Q: What does DFT-PBEsol give for orthorhombic lutetium scandium nitride (LuScN2) (space group Cmmm, #65)?
A: The θD from elastic constants is 616.1 K.

Q: What does DFT-r2SCAN give for rhombohedral niobium chromium carbide (NbCr2C2) (space group R-3m, #166)?
A: The DOS within ~0.2 eV of EF is 0.902 states/eV per atom.

Task: estimate the PET-OMat-S (machine-learned potential) result for rhombohedral Ga3AlP3Sb (space group R3m, #160).
Answer: lowest Γ-point phonon frequency excluding acoustic modes (imaginary reported as negative) 50.63 1/cm, average κL at room temperature 16.69 W m-1 K-1, in-plane (⊥ c) lattice thermal conductivity at room temperature 19.55 W m-1 K-1, lattice thermal conductivity κL along c at room temperature 10.96 W m-1 K-1 and mean κ_lat of the monoisotopic crystal at room temperature 17.10 W m-1 K-1

Q: What does PET-OMat-S+D3(BJ) (machine-learned potential) give for delafossite YCuO2 (space group R-3m, #166) (shear strain of +3% between the [11-20] and [1-100] directions)?
A: The average κL at room temperature is 15.55 W m-1 K-1, the in-plane (⊥ c) lattice thermal conductivity at room temperature is 13.93 W m-1 K-1, the lattice thermal conductivity κL along c at room temperature is 18.78 W m-1 K-1 and the mean κ_lat of the monoisotopic crystal at room temperature is 15.68 W m-1 K-1.

Task: estimate the HSE03 result for LiBSe2 (space group I-42d).
Answer: calculated direct band gap 2.644 eV

Task: estimate the rVV10 result for hexagonal tungsten(IV) sulfide (space group P63mc, #186) (keeping the SnS2 lattice).
Answer: DOS within ~0.2 eV of EF 0.796 states/eV per atom

Q: What does r2SCAN+SOC give for orthorhombic Fr2LuAgI3Br3 (space group Fmm2, #42)?
A: The me* is 0.27 m0.

Q: What does r2SCAN+rVV10 give for trigonal WSTe (space group P3m1, #156) (remark: without LO-TO splitting)?
A: The ω_max(Γ) is 367 1/cm.

Task: estimate the DFT-r2SCAN result for monoclinic intermetallic PtAu3 (space group C2/m, #12) (+1.2% equibiaxial strain in (001)) (remark: without LO-TO splitting).
Answer: ω_max(Γ) 156 1/cm

Task: estimate the DFT-r2SCAN result for AlBN2 (space group Pmc21) (at 4 GPa).
Answer: largest Al–ligand distance in the first coordination shell 1.874 Å and volume change -1.412 %

Task: estimate the MS-PBEl result for CrMo4 (space group R-3m).
Answer: DOS within ~0.2 eV of EF 0.632 states/eV per atom

Q: What does DFT-HSE06 give for ThSi2-type YSi2 (space group I41/amd) (+1.5% uniaxial strain along [100])?
A: The DOS within ~0.2 eV of EF is 0.297 states/eV per atom, the strain energy per atom is 0.708 meV atom⁻¹ and the uniaxial stress (+ tensile, − compressive) is 0.572 GPa.